First-principles data

| Formula | Space group | Case | Theory | Remark | Result |
|---|---|---|---|---|---|
| monoclinic ZrO2 | P21/c | Ta on Zr's site | HSE | further charges may be stable | charge-state transition level (1+/0) referenced to the VBM 4.57 eV; charge-state transition level (1+/0) under the CBM 0.69 eV |
| silicon diselenide | P2_1/c | As-for-Se substitution (As_Se), 4e site (0.49, 0.19, 0.73) | r2SCAN+rVV10 with HSE06 band edges | - | charge-state transition level (1+/0) referenced to the VBM 0.61 eV; charge-state transition level (1+/0) under the CBM 2.63 eV; charge-state transition level (0/1−) referenced to the VBM 1.64 eV; charge-state transition level (0/1−) under the CBM 1.60 eV |
| ε-Bi2O3 | Pccn | interstitial Li | HSE | - | charge-state transition level (1+/0) referenced to the VBM 3.26 eV; charge-state transition level (1+/0) under the CBM 0.01 eV |
| InGeTe3 | R-3 | O on Te's site | r2SCAN+rVV10 with HSE06 band edges | - | charge-state transition level (0/2−) referenced to the VBM 1.13 eV; charge-state transition level (0/2−) under the CBM 0.02 eV |
| AgScSe2 | P-3m1 | Br-for-Se substitution (Br_Se) | HSE | - | charge-state transition level (1+/0) referenced to the VBM 1.50 eV; charge-state transition level (1+/0) under the CBM 0.02 eV |
| alpha-magnesium pyrovanadate | P2_1/c | H in an interstitial position (H_i) | HSE | - | charge-state transition level (1+/0) referenced to the VBM 2.47 eV; charge-state transition level (1+/0) under the CBM 2.31 eV |
| alpha-quartz silica | - | vacancy–H complex (V_O–H_i) | r²SCAN | - | charge-state transition level (1+/1−) referenced to the VBM 4.33 eV |
| WMoSe4 | Cmm2 | F on Se's site, site 4e at 0 0.12 0.33 | HSE | - | charge-state transition level (1+/0) referenced to the VBM 0.72 eV; charge-state transition level (1+/0) under the CBM 0.78 eV |
| Tb3Cu3Sb4 | I-43d | Mg-for-Tb substitution (Mg_Tb) | HSE | 4f levels left out | charge-state transition level (0/1−) referenced to the VBM 0.01 eV; charge-state transition level (0/1−) under the CBM 0.56 eV |
| Y2MoO3(SeO3)3 | P-1 | interstitial Y | HSE | - | charge-state transition level (3+/1+) referenced to the VBM 2.04 eV; charge-state transition level (3+/1+) under the CBM 2.14 eV; charge-state transition level (1+/0) referenced to the VBM 3.16 eV; charge-state transition level (1+/0) under the CBM 1.03 eV |
| MgBeSn2P4 | I-4 | O on P's site | HSE | - | charge-state transition level (1+/0) referenced to the VBM 0.62 eV; charge-state transition level (1+/0) under the CBM 1.26 eV; charge-state transition level (0/1−) referenced to the VBM 0.91 eV; charge-state transition level (0/1−) under the CBM 0.97 eV |
| C10H12CdN4O4 | P-1 | O vacancy, site 2i at 0.13 0.29 0.89 | r2SCAN+rVV10 with HSE06 band edges | - | charge-state transition level (2+/0) referenced to the VBM 1.63 eV; charge-state transition level (2+/0) under the CBM 3.30 eV; charge-state transition level (0/1−) referenced to the VBM 4.15 eV; charge-state transition level (0/1−) under the CBM 0.78 eV |
| lime (calcium oxide) | - | F-for-O substitution (F_O) | HSE | further charges may be stable | charge-state transition level (1+/0) referenced to the VBM 5.27 eV; charge-state transition level (1+/0) under the CBM 0.04 eV |
| IrSiS | P2_1/c | S vacancy (V_S) | DD-RSH-CAM | - | charge-state transition level (1−/2−) referenced to the VBM 1.31 eV; charge-state transition level (1−/2−) under the CBM 0.31 eV |
| BaSc2Te4 | Pnma | Te vacancy (V_Te), crystallographic site 4c, frac. coords. [0.38, 0.25, 0.53] | HSE | further charges may be stable | charge-state transition level (2+/1+) referenced to the VBM 0.95 eV; charge-state transition level (2+/1+) under the CBM 0.09 eV; charge-state transition level (1+/0) referenced to the VBM 1.02 eV; charge-state transition level (1+/0) under the CBM 0.02 eV |
| dithorium oxide phosphate | Cmce | N-for-O substitution (N_O), Wyckoff position 16g (0.17, 0.18, 0.42) | HSE | - | charge-state transition level (3+/2+) referenced to the VBM 0.41 eV; charge-state transition level (3+/2+) under the CBM 6.54 eV; charge-state transition level (0/1−) referenced to the VBM 2.45 eV; charge-state transition level (0/1−) under the CBM 4.50 eV |
| ordered Mg0.125Zn0.875O | Cm | O vacancy (V_O), crystallographic site 2a located at 0.28, 0, 0.67 | r2SCAN with HSE06 band edges | further charges may be stable | charge-state transition level (2+/0) referenced to the VBM 1.65 eV; charge-state transition level (2+/0) under the CBM 1.17 eV |
| 4H-SiC | P63mc | C on Si's site next to interstitial O | HSE | C_Si–O_i(+1) can rearrange into a lower defect; C_Si–O_i can rearrange into a lower defect | charge-state transition level (1+/0) referenced to the VBM 1.02 eV; charge-state transition level (1+/0) under the CBM 2.12 eV |
| NbO(AsO4) | P4/n | As self-interstitial (As_i) | DD-RSH-CAM | - | charge-state transition level (5+/3+) referenced to the VBM 3.61 eV; charge-state transition level (5+/3+) under the CBM 2.72 eV; charge-state transition level (3+/2+) referenced to the VBM 4.59 eV; charge-state transition level (3+/2+) under the CBM 1.74 eV; charge-state transition level (2+/1+) referenced to the VBM 4.59 eV; charge-state transition level (2+/1+) under the CBM 1.74 eV |
| SrTiN2 | P4/nmm | Eu-for-Sr substitution (Eu_Sr) | r2SCAN with HSE06 band edges | - | charge-state transition level (1+/0) referenced to the VBM 1.21 eV; charge-state transition level (1+/0) under the CBM 0.75 eV |
| CaAs2O6 | P-31m | As vacancy | r2SCAN with HSE06 band edges | - | charge-state transition level (0/1−) referenced to the VBM 2.82 eV; charge-state transition level (0/1−) under the CBM 2.89 eV; charge-state transition level (1−/2−) referenced to the VBM 3.84 eV; charge-state transition level (1−/2−) under the CBM 1.87 eV; charge-state transition level (2−/3−) referenced to the VBM 4.00 eV; charge-state transition level (2−/3−) under the CBM 1.71 eV |
| Mg2In2Se5 | P-3m1 | Mg vacancy (V_Mg) | HSE | further charges may be stable | charge-state transition level (4+/3+) referenced to the VBM 0.13 eV; charge-state transition level (4+/3+) under the CBM 1.32 eV; charge-state transition level (3+/2+) referenced to the VBM 0.36 eV; charge-state transition level (3+/2+) under the CBM 1.09 eV; charge-state transition level (2+/0) referenced to the VBM 0.52 eV; charge-state transition level (2+/0) under the CBM 0.93 eV |
| Li6NBr3 | Ibca | Li vacancy, site 16f at 0.11 0.11 0.46 | HSE | - | charge-state transition level (0/1−) referenced to the VBM 1.71 eV; charge-state transition level (0/1−) under the CBM 1.78 eV |
| CdGaON | Pca21 | C on N's site | DD-RSH-CAM | - | charge-state transition level (1+/0) referenced to the VBM 0.84 eV; charge-state transition level (1+/0) under the CBM 1.23 eV; charge-state transition level (0/1−) referenced to the VBM 1.65 eV; charge-state transition level (0/1−) under the CBM 0.43 eV |
| wurtzite GaN | P63mc | B on Ga's site next to a vacancy of Ga | HSE | B_Ga–v_Ga(+2) can rearrange into a lower defect; the host may rearrange around B_Ga–v_Ga(+2); B_Ga–v_Ga can rearrange into a lower defect | charge-state transition level (2+/1+) referenced to the VBM 0.27 eV; charge-state transition level (2+/1+) under the CBM 2.93 eV |
| Ca4AsPO | I4mm | Li-for-Ca substitution (Li_Ca), 4b site (0, 0.5, 0.17) | r2SCAN with HSE06 band edges | - | charge-state transition level (0/1−) referenced to the VBM 0.02 eV; charge-state transition level (0/1−) under the CBM 2.01 eV |
| HP2-silicon disulfide | - | Cl-for-S substitution (Cl_S), 4e site (0.41, 0.14, 0.58) | r2SCAN with HSE06 band edges | - | charge-state transition level (1+/0) referenced to the VBM 2.51 eV; charge-state transition level (1+/0) under the CBM 1.35 eV; charge-state transition level (0/1−) referenced to the VBM 2.94 eV; charge-state transition level (0/1−) under the CBM 0.92 eV |
| La4Bi2S9 | Pnma | Mg-for-La substitution (Mg_La), crystallographic site 4c, frac. coords. [0.32, 0.25, 0.27] | r2SCAN+rVV10 with HSE06 band edges | - | charge-state transition level (1+/1−) referenced to the VBM 0.36 eV; charge-state transition level (1+/1−) under the CBM 1.34 eV |
| hexagonal cesium cadmium bromide | - | Cs self-interstitial (Cs_i) | r2SCAN+rVV10 with HSE06 band edges | further charges may be stable | charge-state transition level (1+/0) referenced to the VBM 2.92 eV; charge-state transition level (1+/0) under the CBM 1.20 eV |
| c-hafnium(IV) nitride | - | Ta-for-Hf substitution (Ta_Hf) | r2SCAN with HSE06 band edges | - | charge-state transition level (1+/0) referenced to the VBM 1.94 eV; charge-state transition level (1+/0) under the CBM 0.00 eV |
| RbHfF5 | Cmce | Ba-for-Rb substitution (Ba_Rb) | r2SCAN with HSE06 band edges | further charges may be stable | charge-state transition level (1+/0) referenced to the VBM 7.39 eV; charge-state transition level (1+/0) under the CBM 1.73 eV |
| K2Ca6Si4O15 | P2/c | O vacancy (V_O), Wyckoff position 4g (0.29, 0.49, 0.99) | r2SCAN with HSE06 band edges | further charges may be stable | charge-state transition level (2+/0) referenced to the VBM 3.83 eV; charge-state transition level (2+/0) under the CBM 2.83 eV |